| Compound | Space group | Case | Method | Remark | Result |
|---|---|---|---|---|---|
| Ca2Zn2S3Se | P3m1 | - | DFT (PBEsol) | - | hole effective mass (harmonic mean over directions) 0.406 m_e |
| Sc2Au2Cd3 | R-3m, rhombohedral | -2.4% biaxial strain in the (0001) plane | DFT (r2SCAN) | - | electronic density of states near the Fermi level (within about 0.2 eV) 0.437 states/eV per atom; strain energy Es 15.06 meV/atom; mean biaxial stress (tension positive) -4.808 GPa |
| BaSrZr2O6 | I-42m, tetragonal | - | DFT (PBEsol) | doubtful | hole effective mass (harmonic mean over directions) 2.408 m_e |
| Zr2Hf2C3N | R-3m | - | hybrid DFT (HSE06) | doubtful: it includes the strain energy of another functional's geometry | E_f -1.3 eV per atom |
| Ba2SnTe3 | C2/c | +0.75% biaxial strain in the (001) plane | DFT (r2SCAN) | - | strain energy Es 0.733 meV/atom; mean biaxial stress (tension positive) 0.432 GPa |
| C10H12N2O8S2 | P-1, triclinic | at 1 GPa | PBEsol+D3 | - | calculated lowest direct bandgap 3.374 eV |
| AlTiTaO6 | P42nm, tetragonal | - | mBJ | - | calculated Eg 3.2 eV |
| HfZr3NbN5 | Imm2, orthorhombic | - | DFT (r2SCAN) | - | volume 12 A^3/atom |